Q: What does PBEsol + transition-state theory with r²SCAN vibrations give for Al2La [Fd-3m] (stoichiometric crystal) (remark: the same calculation in r2SCAN missed its lab check on diffusion in compounds; a lower path may exist)?
A: The E$_{a}$ of the formula-unit net-transport diffusivity (not tracer) at 300 °C is 2.22 eV, the log10 of the mass-transport (not tracer) diffusion coefficient of whole formula units in cm²/s at 100 °C is -33.0, the log10 of the mass-transport (not tracer) diffusion coefficient of whole formula units in cm²/s at 300 °C is -22.3 and the log10 of the mass-transport (not tracer) diffusion coefficient of whole formula units in cm²/s at 400 °C is -19.5.

Q: What does PBEsol + transition-state theory with r²SCAN vibrations give for NiSi [Pnma] (Si excess of 0.2 at.%) (remark: the same calculation in r2SCAN missed its lab check on diffusion in compounds; a lower path may exist)?
A: The E$_{a}$(D$_{f}$.u., ∥ c, 300 °C) for net transport of whole formula units, non-tracer is 2.70 eV, the log10 D$_{c}$ of whole formula units (D$_{c}$ in cm²/s, net transport along c, not tracer) at 100 °C is -37.7, the log10 D$_{c}$ of whole formula units (D$_{c}$ in cm²/s, net transport along c, not tracer) at 300 °C is -25.1 and the log10 D$_{c}$ of whole formula units (D$_{c}$ in cm²/s, net transport along c, not tracer) at 400 °C is -21.5.

Task: estimate the r²SCAN + transition-state theory with r²SCAN vibrations result for Rh$_{2}$Si [Pnma] (Si excess of 0.2 at.%) (remark: this method missed its lab check on diffusion in compounds; a lower path may exist).
Answer: local Arrhenius slope −k$_{B}$ ∂ln D/∂(1/T) at 300 °C for net-transport, non-tracer D of whole formula units along a 2.05 eV, base-10 logarithm of the formula-unit diffusion coefficient for net, non-tracer transport parallel to a, in cm²/s, at 100 °C -30.3, base-10 logarithm of the formula-unit diffusion coefficient for net, non-tracer transport parallel to a, in cm²/s, at 300 °C -20.7, base-10 logarithm of the formula-unit diffusion coefficient for net, non-tracer transport parallel to a, in cm²/s, at 400 °C -18.0, a-axis Arrhenius prefactor of the formula-unit diffusivity for net mass transport, non-tracer 0.002 cm²/s and ΔV* for diffusion of whole formula units ∥ a (net transport, not tracer) 0.89 atomic volumes

Task: estimate the PBEsol + transition-state theory with r²SCAN vibrations result for PdSi [Pnma] (Si excess of 0.2 at.%) (remark: the same calculation in r2SCAN missed its lab check on diffusion in compounds; a lower path may exist).
Answer: diffusion activation energy Q in the b direction at 300 °C for net transport of entire formula units (not tracer diffusion) 1.61 eV, log10 D$_{b}$ of whole formula units (D$_{b}$ in cm²/s, net transport along b, not tracer) at 100 °C -27.6, log10 D$_{b}$ of whole formula units (D$_{b}$ in cm²/s, net transport along b, not tracer) at 300 °C -19.7 and log10 D$_{b}$ of whole formula units (D$_{b}$ in cm²/s, net transport along b, not tracer) at 400 °C -17.6

Q: What does RPBE + transition-state theory with r²SCAN vibrations give for HfSi$_{2}$ [Cmcm] (Hf excess of 0.2 at.%) (remark: the same calculation in r2SCAN missed its lab check on diffusion in compounds; a lower path may exist)?
A: The local Arrhenius slope −k$_{B}$ ∂ln D/∂(1/T) at 300 °C for net-transport, non-tracer D of whole formula units along a is 2.61 eV, the base-10 logarithm of the formula-unit diffusion coefficient for net, non-tracer transport parallel to a, in cm²/s, at 100 °C is -41.4, the base-10 logarithm of the formula-unit diffusion coefficient for net, non-tracer transport parallel to a, in cm²/s, at 300 °C is -29.1 and the base-10 logarithm of the formula-unit diffusion coefficient for net, non-tracer transport parallel to a, in cm²/s, at 400 °C is -25.7.

Q: What does PBEsol + transition-state theory with r²SCAN vibrations give for NiAl$_{3}$ [Pnma] (Ni excess of 0.2 at.%) (remark: the same calculation in r2SCAN missed its lab check on diffusion in compounds; leaves out a mechanism that could be faster; a lower path may exist)?
A: The E$_{a}$(D$_{f}$.u., ∥ c, 300 °C) for net transport of whole formula units, non-tracer is 1.71 eV, the log10 D$_{c}$ of whole formula units (D$_{c}$ in cm²/s, net transport along c, not tracer) at 100 °C is -25.8, the log10 D$_{c}$ of whole formula units (D$_{c}$ in cm²/s, net transport along c, not tracer) at 300 °C is -17.7 and the log10 D$_{c}$ of whole formula units (D$_{c}$ in cm²/s, net transport along c, not tracer) at 400 °C is -15.4.

Task: estimate the r²SCAN + transition-state theory with r²SCAN vibrations result for ZrSi$_{2}$ [Cmcm] (Si excess of 0.2 at.%) (remark: this method missed its lab check on diffusion in compounds; a lower path may exist).
Answer: diffusion activation energy Q in the b direction at 300 °C for net transport of entire formula units (not tracer diffusion) 4.95 eV, log10 D$_{b}$ of whole formula units (D$_{b}$ in cm²/s, net transport along b, not tracer) at 100 °C -69.4, log10 D$_{b}$ of whole formula units (D$_{b}$ in cm²/s, net transport along b, not tracer) at 300 °C -46.0, log10 D$_{b}$ of whole formula units (D$_{b}$ in cm²/s, net transport along b, not tracer) at 400 °C -39.5, D$_{0}$,b(formula unit), net transport, not tracer 0.004 cm²/s and activation volume of the effective mass-transport diffusion coefficient of complete formula units, non-tracer, ∥ b 0.36 atomic volumes

Task: estimate the r²SCAN + transition-state theory with r²SCAN vibrations result for TiSi [Pnma] (no deviation from stoichiometry) (remark: this method missed its lab check on diffusion in compounds; leaves out a mechanism that could be faster; a lower path may exist).
Answer: E$_{a}$(D$_{f}$.u., ∥ c, 300 °C) for net transport of whole formula units, non-tracer 5.85 eV, log10 D$_{c}$ of whole formula units (D$_{c}$ in cm²/s, net transport along c, not tracer) at 100 °C -77.5, log10 D$_{c}$ of whole formula units (D$_{c}$ in cm²/s, net transport along c, not tracer) at 300 °C -50.0, log10 D$_{c}$ of whole formula units (D$_{c}$ in cm²/s, net transport along c, not tracer) at 400 °C -42.4, pre-exponential term of the formula-unit diffusion coefficient for net transport in the c direction (not a tracer diffusivity) 30 cm²/s and ΔV* of the net-transport diffusivity of whole formula units (not tracer), along c 1.56 atomic volumes

Task: estimate the RPBE + transition-state theory with r²SCAN vibrations result for Pt$_{2}$Si [I4/mmm] (Pt excess of 0.2 at.%) (remark: the same calculation in r2SCAN missed its lab check on diffusion in compounds; a lower path may exist).
Answer: E$_{a}$(D$_{f}$.u., ∥ c, 300 °C) for net transport of whole formula units, non-tracer 2.82 eV, log10 D$_{c}$ of whole formula units (D$_{c}$ in cm²/s, net transport along c, not tracer) at 100 °C -39.2, log10 D$_{c}$ of whole formula units (D$_{c}$ in cm²/s, net transport along c, not tracer) at 300 °C -26.0 and log10 D$_{c}$ of whole formula units (D$_{c}$ in cm²/s, net transport along c, not tracer) at 400 °C -22.3

Q: What does RPBE + transition-state theory with r²SCAN vibrations give for TiSi2 [Fddd] (0.2 at.% excess Ti, with a the shortest axis and c the longest) (remark: the same calculation in r2SCAN missed its lab check on diffusion in compounds; leaves out a mechanism that could be faster; a lower path may exist)?
A: The E$_{a}$(D$_{f}$.u., ∥ c, 300 °C) for net transport of whole formula units, non-tracer is 3.18 eV, the log10 D$_{c}$ of whole formula units (D$_{c}$ in cm²/s, net transport along c, not tracer) at 100 °C is -43.9, the log10 D$_{c}$ of whole formula units (D$_{c}$ in cm²/s, net transport along c, not tracer) at 300 °C is -29.0 and the log10 D$_{c}$ of whole formula units (D$_{c}$ in cm²/s, net transport along c, not tracer) at 400 °C is -24.8.

Task: estimate the r²SCAN + transition-state theory with r²SCAN vibrations result for TiAl$_{2}$ [Cmmm] (Al content 0.2 at.% above stoichiometry, b axis longer than a) (remark: this method missed its lab check on diffusion in compounds; may not be converged with the cell's size; uses lower magnetic states in which it wasn't relaxed; a lower path may exist).
Answer: diffusion activation energy Q in the b direction at 300 °C for net transport of entire formula units (not tracer diffusion) 3.05 eV, log10 D$_{b}$ of whole formula units (D$_{b}$ in cm²/s, net transport along b, not tracer) at 100 °C -45.4, log10 D$_{b}$ of whole formula units (D$_{b}$ in cm²/s, net transport along b, not tracer) at 300 °C -31.0, log10 D$_{b}$ of whole formula units (D$_{b}$ in cm²/s, net transport along b, not tracer) at 400 °C -27.0, D$_{0}$,b(formula unit), net transport, not tracer 7e-05 cm²/s and activation volume of the effective mass-transport diffusion coefficient of complete formula units, non-tracer, ∥ b 0.89 atomic volumes

Q: What does RPBE + transition-state theory with r²SCAN vibrations give for LuSi [Cmcm] (Lu excess of 0.2 at.%) (remark: the same calculation in r2SCAN missed its lab check on diffusion in compounds; a lower path may exist)?
A: The diffusion activation energy Q in the b direction at 300 °C for net transport of entire formula units (not tracer diffusion) is 4.17 eV, the log10 D$_{b}$ of whole formula units (D$_{b}$ in cm²/s, net transport along b, not tracer) at 100 °C is -57.1, the log10 D$_{b}$ of whole formula units (D$_{b}$ in cm²/s, net transport along b, not tracer) at 300 °C is -37.4 and the log10 D$_{b}$ of whole formula units (D$_{b}$ in cm²/s, net transport along b, not tracer) at 400 °C is -31.9.

Task: estimate the PBEsol + transition-state theory with r²SCAN vibrations result for MoAl$_{5}$ [R$\bar{3}$c] (Al excess of 0.2 at.%) (remark: the same calculation in r2SCAN missed its lab check on diffusion in compounds; a lower path may exist).
Answer: E$_{a}$(D$_{f}$.u., ∥ c, 300 °C) for net transport of whole formula units, non-tracer 4.64 eV, log10 D$_{c}$ of whole formula units (D$_{c}$ in cm²/s, net transport along c, not tracer) at 100 °C -64.1, log10 D$_{c}$ of whole formula units (D$_{c}$ in cm²/s, net transport along c, not tracer) at 300 °C -42.2 and log10 D$_{c}$ of whole formula units (D$_{c}$ in cm²/s, net transport along c, not tracer) at 400 °C -36.1

Q: What does RPBE + transition-state theory with r²SCAN vibrations give for ScSi [Cmcm] (no deviation from stoichiometry) (remark: the same calculation in r2SCAN missed its lab check on diffusion in compounds; a lower path may exist)?
A: The diffusion activation energy Q in the b direction at 300 °C for net transport of entire formula units (not tracer diffusion) is 4.74 eV, the log10 D$_{b}$ of whole formula units (D$_{b}$ in cm²/s, net transport along b, not tracer) at 100 °C is -62.7, the log10 D$_{b}$ of whole formula units (D$_{b}$ in cm²/s, net transport along b, not tracer) at 300 °C is -40.3 and the log10 D$_{b}$ of whole formula units (D$_{b}$ in cm²/s, net transport along b, not tracer) at 400 °C is -34.1.

Q: What does RPBE + transition-state theory with r²SCAN vibrations give for Hf$_{2}$Si [I4/mcm] (no deviation from stoichiometry) (remark: the same calculation in r2SCAN missed its lab check on diffusion in compounds; a lower path may exist)?
A: The E$_{a}$(D$_{f}$.u., ∥ c, 300 °C) for net transport of whole formula units, non-tracer is 5.35 eV, the log10 D$_{c}$ of whole formula units (D$_{c}$ in cm²/s, net transport along c, not tracer) at 100 °C is -72.5, the log10 D$_{c}$ of whole formula units (D$_{c}$ in cm²/s, net transport along c, not tracer) at 300 °C is -47.3 and the log10 D$_{c}$ of whole formula units (D$_{c}$ in cm²/s, net transport along c, not tracer) at 400 °C is -40.3.

Task: estimate the PBEsol + transition-state theory with r²SCAN vibrations result for Al$_{3}$Ru$_{2}$ [I4/mmm] (no deviation from stoichiometry) (remark: the same calculation in r2SCAN missed its lab check on diffusion in compounds; uses lower magnetic states in which it wasn't relaxed; a lower path may exist).
Answer: activation energy for net-transport (non-tracer) diffusion of whole formula units in the basal plane at 300 °C 4.50 eV, log10 of the mass-transport (not tracer) diffusion coefficient of whole formula units in cm²/s at 100 °C in the basal plane -61.1, log10 of the mass-transport (not tracer) diffusion coefficient of whole formula units in cm²/s at 300 °C in the basal plane -39.9 and log10 of the mass-transport (not tracer) diffusion coefficient of whole formula units in cm²/s at 400 °C in the basal plane -34.1

Q: What does PBEsol + transition-state theory with r²SCAN vibrations give for LaSi$_{2}$ [I4$_{1}$/amd] (no deviation from stoichiometry) (remark: the same calculation in r2SCAN missed its lab check on diffusion in compounds; leaves out a mechanism that could be faster; a lower path may exist)?
A: The E$_{a}$(D$_{f}$.u., ∥ c, 300 °C) for net transport of whole formula units, non-tracer is 3.87 eV, the log10 D$_{c}$ of whole formula units (D$_{c}$ in cm²/s, net transport along c, not tracer) at 100 °C is -52.8, the log10 D$_{c}$ of whole formula units (D$_{c}$ in cm²/s, net transport along c, not tracer) at 300 °C is -34.5 and the log10 D$_{c}$ of whole formula units (D$_{c}$ in cm²/s, net transport along c, not tracer) at 400 °C is -29.4.

Q: What does r²SCAN + transition-state theory with r²SCAN vibrations give for Pd$_{2}$Si [P$\bar{6}$2m] (Pd excess of 0.2 at.%) (remark: this method missed its lab check on diffusion in compounds; may not be converged with the cell's size; the crystal distorts easily, so it may depend on the cell; a lower path may exist)?
A: The E$_{a}$(D$_{f}$.u., ∥ c, 300 °C) for net transport of whole formula units, non-tracer is 0.70 eV and the ΔV* of the net-transport diffusivity of whole formula units (not tracer), along c is 0.15 atomic volumes.

Q: What does PBEsol + transition-state theory with r²SCAN vibrations give for Al$_{3}$Ni$_{2}$ [P$\bar{3}$m1] (Al excess of 0.2 at.%) (remark: the same calculation in r2SCAN missed its lab check on diffusion in compounds; leaves out a mechanism that could be faster; a lower path may exist)?
A: The E$_{a}$(D$_{f}$.u., ∥ c, 300 °C) for net transport of whole formula units, non-tracer is 2.93 eV, the log10 D$_{c}$ of whole formula units (D$_{c}$ in cm²/s, net transport along c, not tracer) at 100 °C is -43.5, the log10 D$_{c}$ of whole formula units (D$_{c}$ in cm²/s, net transport along c, not tracer) at 300 °C is -29.5 and the log10 D$_{c}$ of whole formula units (D$_{c}$ in cm²/s, net transport along c, not tracer) at 400 °C is -25.7.

Q: What does PBEsol + transition-state theory with r²SCAN vibrations give for OsSi [Pm$\bar{3}$m] (no deviation from stoichiometry) (remark: the same calculation in r2SCAN missed its lab check on diffusion in compounds; a lower path may exist)?
A: The E$_{a}$ of the formula-unit net-transport diffusivity (not tracer) at 300 °C is 5.04 eV, the log10 of the mass-transport (not tracer) diffusion coefficient of whole formula units in cm²/s at 100 °C is -68.5, the log10 of the mass-transport (not tracer) diffusion coefficient of whole formula units in cm²/s at 300 °C is -44.7 and the log10 of the mass-transport (not tracer) diffusion coefficient of whole formula units in cm²/s at 400 °C is -38.2.

Task: estimate the PBEsol + transition-state theory with r²SCAN vibrations result for Ta$_{2}$Si [I4/mcm] (Ta excess of 0.2 at.%) (remark: the same calculation in r2SCAN missed its lab check on diffusion in compounds; a lower path may exist).
Answer: activation energy for net-transport (non-tracer) diffusion of whole formula units in the basal plane at 300 °C 6.27 eV, log10 of the mass-transport (not tracer) diffusion coefficient of whole formula units in cm²/s at 100 °C in the basal plane -85.2, log10 of the mass-transport (not tracer) diffusion coefficient of whole formula units in cm²/s at 300 °C in the basal plane -55.7 and log10 of the mass-transport (not tracer) diffusion coefficient of whole formula units in cm²/s at 400 °C in the basal plane -47.5

Q: What does RPBE + transition-state theory with r²SCAN vibrations give for ScAl [Pm-3m] (0.2 at.% excess Sc) (remark: the same calculation in r2SCAN missed its lab check on diffusion in compounds; a lower path may exist)?
A: The E$_{a}$ of the formula-unit net-transport diffusivity (not tracer) at 300 °C is 2.22 eV, the log10 of the mass-transport (not tracer) diffusion coefficient of whole formula units in cm²/s at 100 °C is -30.7, the log10 of the mass-transport (not tracer) diffusion coefficient of whole formula units in cm²/s at 300 °C is -20.1 and the log10 of the mass-transport (not tracer) diffusion coefficient of whole formula units in cm²/s at 400 °C is -17.2.

Q: What does PBEsol + transition-state theory with r²SCAN vibrations give for CaSi [Cmcm] (Ca excess of 0.2 at.%) (remark: the same calculation in r2SCAN missed its lab check on diffusion in compounds; a lower path may exist)?
A: The E$_{a}$(D$_{f}$.u., ∥ c, 300 °C) for net transport of whole formula units, non-tracer is 1.68 eV, the log10 D$_{c}$ of whole formula units (D$_{c}$ in cm²/s, net transport along c, not tracer) at 100 °C is -26.3, the log10 D$_{c}$ of whole formula units (D$_{c}$ in cm²/s, net transport along c, not tracer) at 300 °C is -18.3 and the log10 D$_{c}$ of whole formula units (D$_{c}$ in cm²/s, net transport along c, not tracer) at 400 °C is -16.1.

Task: estimate the RPBE + transition-state theory with r²SCAN vibrations result for RhSi [Pnma] (no deviation from stoichiometry) (remark: the same calculation in r2SCAN missed its lab check on diffusion in compounds; a lower path may exist).
Answer: E$_{a}$(D$_{f}$.u., ∥ c, 300 °C) for net transport of whole formula units, non-tracer 4.83 eV, log10 D$_{c}$ of whole formula units (D$_{c}$ in cm²/s, net transport along c, not tracer) at 100 °C -62.0, log10 D$_{c}$ of whole formula units (D$_{c}$ in cm²/s, net transport along c, not tracer) at 300 °C -39.3 and log10 D$_{c}$ of whole formula units (D$_{c}$ in cm²/s, net transport along c, not tracer) at 400 °C -33.0